Simulation summary

At the r2SCAN meta-GGA level, Ge6Mn6V (Immm, #71) shows a formation energy of -0.11 eV per atom.
According to r²SCAN+rVV10, Be3KMgN3 (P-31m, #162) has a formation energy of -0.85 eV per atom.
At the r²SCAN+rVV10 level, AgPbAuS2 (C2/c) shows a formation energy of -0.30 eV per atom.
At the r²SCAN+rVV10 level, ordered Rb0.25Li0.75Br (Cmc2_1, #36) shows a formation energy of -1.74 eV per atom.